- tetragonal Ti2TaCo3 (space group P4/mmm), Mg on the Ti site, 1 in 8: r2SCAN (remark: doubtful: it relaxed to a cell whose proportions differ from the given one's by over 8%) density of states within about 0.4 eV of the Fermi level 0.542 states/eV per atom, spin polarisation near the Fermi level 68.78 %, net spin moment of the cell 13.46 μB, largest spin moment on one atom 1.517 μB
- monoclinic RuO2 (ruthenium oxide) (space group C2/m), N on the O site (site 1 of 3), 1 in 24: r²SCAN+rVV10 density of states within about 0.4 eV of the Fermi level 0.597 states/eV per atom
- orthorhombic HfWPd2Si2 (space group Pmn2_1): PBEsol density of states within about 0.4 eV of the Fermi level 0.496 states/eV per atom
- triclinic VMnCoPt (space group P-1): vdW-DF2 (remark: doubtful) density of states within about 0.4 eV of the Fermi level 0.985 states/eV per atom, spin polarisation near the Fermi level -50.60 %, largest spin moment on one atom 2.854 μB
- orthorhombic Ta4Mo3Ir (space group Pmmm): WC density of states within about 0.4 eV of the Fermi level 0.556 states/eV per atom
- tetragonal Zr2Ti4CrN7 (space group I4/mmm), Mn on the Ti site (site 1 of 2), 25% Mn: optB88-vdW (remark: not the ground state) density of states within about 0.4 eV of the Fermi level 0.444 states/eV per atom, spin polarisation near the Fermi level 3.23 %, net spin moment of the cell 6.094 μB, largest spin moment on one atom 3.398 μB
- Pd2AgZn (space group Fm-3m), Pt substituting for Pd, 1 in 16: HSE06 density of states within about 0.4 eV of the Fermi level 0.178 states/eV per atom
- rock-salt scandium monoselenide: PBEsol+SOC density of states within about 0.4 eV of the Fermi level 0.650 states/eV per atom
- monoclinic Sn5Ge3Si4 (space group Pm): r²SCAN+rVV10 density of states within about 0.4 eV of the Fermi level 0.080 states/eV per atom
- tetragonal Mg4La3Sc (space group P4/mmm): PBEsol density of states within about 0.4 eV of the Fermi level 1.033 states/eV per atom, shear modulus (Hill average) 20.89 GPa, Young's modulus (Hill average) 53.22 GPa, elastic constant C11 47.36 GPa, elastic constant C12 35.49 GPa, elastic constant C13 34.26 GPa
- tetragonal Y2Cu3Zn4Al (space group P-4m2): SOGGA density of states within about 0.4 eV of the Fermi level 0.550 states/eV per atom
- tetragonal La2Au4Al3Si (space group P-4m2), neutral vacant Au site (site 1 of 3), 30-atom cell: r²SCAN+rVV10+SOC density of states within about 0.4 eV of the Fermi level 0.461 states/eV per atom
- tetragonal RuPt (space group P4/nmm), neutral Ru-on-Pt antisite defect, 36-atom cell: r2SCAN density of states within about 0.4 eV of the Fermi level 0.936 states/eV per atom
- monoclinic Mg5Ag6Al (space group C2/m), neutral Al-on-Ag antisite defect (next to 6 Ag, 1 Al and 7 Mg), 24-atom cell: LDA density of states within about 0.4 eV of the Fermi level 0.282 states/eV per atom
- monoclinic RhAuP2O8 (space group C2/m): BEEF-vdW density of states within about 0.4 eV of the Fermi level 0.430 states/eV per atom
- rhombohedral Ca2Pd3Au (space group R-3m), neutral Ca-on-Au antisite defect, 24-atom cell: r2SCAN density of states within about 0.4 eV of the Fermi level 0.386 states/eV per atom